DFT results

When an interstitial He atom in monoclinic Lu4Al2C5 (lutetium aluminum carbide) (space group P2/m, no. 10) is calculated with DFT (r2SCAN), the change of the cell's net moment with one He atom added is 0.00 μB.

We ran DFT-PBEsol on A15 Mo3Sn(110) surface (space group Pm-3n, no. 223) and found that its surface energy is 2.52 J/m².